Simulation summary

Crystal  Space group  Theory  Volume [Å³ per atom]
Cu2GaAlO4  P-3m1  DFT (LDA)  10.2